First-principles data

Within r2SCAN meta-GGA, LaAgAu2Ga2 (P-3m1, no. 164) is found to have a formation energy from the elements of -0.6 eV per atom.
Within r²SCAN+rVV10, At2Cl (C2) is found to have a formation energy from the elements of -0.2 eV per atom.
Y2Ir4CuGe3 (P-4m2, no. 115) was studied in r2SCAN meta-GGA, where its formation energy from the elements equals -0.8 eV per atom.
Within r²SCAN+rVV10, K2MgNp2S6 (C2/m) is found to have a formation energy from the elements of -1.8 eV per atom.
Within r2SCAN meta-GGA, zirconium disilicide (Fddd, no. 70) is found to have a formation energy from the elements of -0.5 eV per atom. Measurements on ZrSi2 (orthorhombic, Cmcm) find a formation enthalpy of -159.4 kJ/mol (298 K).
Eu2(C4O4)2(C2O4)·4H2O (P21/c, no. 14) was studied in r²SCAN+rVV10, where its formation energy from the elements equals -1.2 eV per atom.
MnNpO4(OH)2 (P-1, no. 2) was studied in r²SCAN+U, where its formation energy from the elements equals -1.9 eV per atom.
Within r2SCAN meta-GGA, ZnAlPSe (R3m, no. 160) is found to have a formation energy from the elements of -0.8 eV per atom.
CrFe2Rh3 (Cmmm, no. 65) was studied in r2SCAN meta-GGA, where its formation energy from the elements equals -0.2 eV per atom.
Cs2RbPbF6 (R-3m, no. 166) was studied in r2SCAN meta-GGA, where its formation energy from the elements equals -2.7 eV per atom.
Ir3Si2 (P-3m1) was studied in r2SCAN meta-GGA, where its formation energy from the elements equals -0.7 eV per atom.
Within r2SCAN meta-GGA, palladium monoselenide (P42/mbc, no. 135) is found to have a formation energy from the elements of -0.4 eV per atom.